Calculated properties

ceria (CeO2) (space group Fm-3m), (110) surface, 9.5 Å film by HSE06 hybrid DFT => surface energy σ 1.19 J m-2; vs experiment: CeO2 (Fm-3m): mean surface energy = 1.16 J/m² (surface enthalpy, anhydrous surface, averaged over facets, calorimetry on nanoparticles)